First-principles data

A surface Y atom (bonded to 6 O, and to O of the adsorbate; 1.5 Å below the adsorbate-free surface's top heavy atom) beside reacted acetic acid (split into C2H3O2 (on Y) and H (on O)) on Y2O3(111) (bixbyite, hydroxylated, bridging OH: 3.1 nm⁻²) (surface coverage 0.52 nm⁻²) was studied in r2SCAN ΔSCF on r2SCAN+rVV10 geometries (remark: its lab check passed, but had no case like this; other products may be lower; less sure for a transition metal in a compound), where its core-level Y 3d5/2 binding-energy shift (relative to the substrate's own line) equals 0.50 eV, its initial-state part of the Y 3d5/2 shift (relative to the substrate's own line) equals 0.50 eV and its final-state (screening) part of the Y 3d5/2 shift (relative to the substrate's own line) equals 0.00 eV.